Computed values

crystal & space group & theory & result \\
\hline
Pb₂MnCl₆ & P4₂/mnm, tetragonal & r2SCAN+U+rVV10 shifted to the HSE06 gap & refractive index at 589 nm (across c) 2.02; refractive index at 589 nm (along c) 2.06 \\
Fe2Si3 & Pbcn & r2SCAN shifted to the HSE06 gap & refractive index at 589 nm (along a) 6.09; refractive index at 589 nm (along b) 6.71; refractive index at 589 nm (along c) 5.20 \\
Hf2ON2 & P21/m & r2SCAN shifted to the HSE06 gap & refractive index at 589 nm (perpendicular to the ab plane) 2.49; refractive index at 589 nm (along b) 2.80; refractive index at 589 nm (along a) 2.96 \\
SmTbO₂Te & I4mm, tetragonal & r2SCAN shifted to the HSE06 gap & refractive index at 589 nm (across c) 2.79; refractive index at 589 nm (along c) 2.46 \\
CdCr₂Se₃S & Imm2, orthorhombic & r2SCAN shifted to the HSE06 gap & refractive index at 589 nm (along a) 3.62; refractive index at 589 nm (along b) 3.65; refractive index at 589 nm (along c) 3.68 \\
Li₆Fe₅O₁₂ & C2, monoclinic & r2SCAN+U shifted to the HSE06 gap & refractive index at 589 nm (at 19° from a) 2.48; refractive index at 589 nm (along b) 3.06; refractive index at 589 nm (at 11° from c) 3.86 \\
Cs₂Ga₃ & I4/mmm, tetragonal & r2SCAN shifted to the HSE06 gap & refractive index at 589 nm (across c) 4.53; refractive index at 589 nm (along c) 4.87 \\
CaTbCuSe₂S & Cmcm, orthorhombic & r2SCAN shifted to the HSE06 gap & refractive index at 589 nm (along a) 2.87; refractive index at 589 nm (along b) 2.82; refractive index at 589 nm (along c) 2.81 \\
AgGaP2O7 & P21/c & r2SCAN shifted to the HSE06 gap & refractive index at 589 nm (at 35° from c) 1.69; refractive index at 589 nm (along b) 1.69; refractive index at 589 nm (at 54° from a) 1.70 \\
La₅B₄N₉ & Pbcm, orthorhombic & r2SCAN shifted to the HSE06 gap & refractive index at 589 nm (along a) 2.67; refractive index at 589 nm (along b) 2.68; refractive index at 589 nm (along c) 2.60 \\
GdTbCu₂O₂Te₂ & P4mm, tetragonal & r2SCAN shifted to the HSE06 gap & refractive index at 589 nm (across c) 3.11; refractive index at 589 nm (along c) 3.03 \\
Cs₂Th(SH)₂S₂ & P-1, triclinic & r2SCAN+rVV10 shifted to the HSE06 gap & refractive index at 589 nm (nearly perpendicular to the ab plane) 2.00; refractive index at 589 nm (at 7° from b) 2.04; refractive index at 589 nm (at 5° from a) 2.17 \\
Tl₂TeF & C2/m, monoclinic & r2SCAN+rVV10 shifted to the HSE06 gap & refractive index at 589 nm (at 36° from c) 3.09; refractive index at 589 nm (at 37° from a) 3.50; refractive index at 589 nm (along b) 3.70 \\
FrMgFeF₆ & Imma, orthorhombic & r2SCAN+U shifted to the HSE06 gap & refractive index at 589 nm (along a) 1.53; refractive index at 589 nm (along b) 1.52; refractive index at 589 nm (along c) 1.53 \\
CaLaFeMoO₆ & Pc, monoclinic & r2SCAN+U shifted to the HSE06 gap & refractive index at 589 nm (nearly perpendicular to the ab plane) 1.70; refractive index at 589 nm (at 9° from a) 2.06; refractive index at 589 nm (along b) 2.18 \\
CaMgTe₂ & R-3m, rhombohedral & r2SCAN+rVV10 shifted to the HSE06 gap & refractive index at 589 nm (across c) 2.83; refractive index at 589 nm (along c) 2.85 \\